Within LDA, a neutral Ga vacancy (site 2 of 4) in InGa2As3 (P1) (24-atom cell, from the pure elements) (remark: doubtful) is found to have an energy of formation of 3.04 eV.